Computed values

| Formula | Space group | System | experimental value | Functional | Remark | Result |
|---|---|---|---|---|---|---|
| BSb2Sc | Cm | - | - | GGA-PBE | - | density 5.852 g/cm^3; mean nearest-neighbour distance 2.368 angstrom; a-axis length 17.23 angstrom; b 3.716 angstrom; c-axis length 8.533 angstrom; β (conventional cell) 111.2 degrees |
| Al3As2P | Cc | - | - | HSE06@PBE | - | theoretical band-gap energy 2.1 eV |
| AlBSb2 | R3m | +1% biaxial strain in the (0001) plane | - | GGA-PBE | - | strain perpendicular to the (0001) plane -0.396 % |
| 8H-CSi | - | +1% biaxial strain in the (0001) plane | unstrained CSi (8H1 (ccch stacking), P63mc): a = 3.079, c = 20.147 Å; unstrained CSi (hexagonal, P63mc): density = 3.21 g/cm³ (293 K) | GGA-PBEsol | - | a-axis length 3.112 angstrom; c-axis length 20.11 angstrom; density 3.159 g/cm^3; mean nearest-neighbour distance 1.892 angstrom; shortest center-to-vertex distance in the Si coordination polyhedron 1.891 angstrom; longest Si–neighbour distance in the first coordination sphere 1.902 angstrom |
| Ge2HfMgO5 | P3m1 | - | - | r2SCAN+rVV10 | - | cell volume per atom 15 Å3/atom |
| ordered Cd0.5Hg0.5Se0.5Te0.5 | P3m1 | -2% biaxial strain in the (0001) plane | - | PBE+D3(BJ) | - | total energy per atom referenced to zero strain 5.758 meV atom⁻¹; ⟨σ∥⟩ (tension positive) -1.446 GPa |
| AgAsClIn | P3m1 | +2% biaxial strain in the (0001) plane, other dimensions held | - | r²SCAN | - | mean nearest-neighbour distance 2.576 angstrom; shortest center-to-vertex distance in the Ag coordination polyhedron 2.525 angstrom; longest Ag–neighbour distance in the first coordination sphere 2.791 angstrom |
| hexagonal close-packed Zn | - | - | - | GGA-PBE | doubtful | DOS near EF (about ±0.2 eV) 0.184 states/eV per atom; average Fermi velocity 14.80 10⁵ m/s |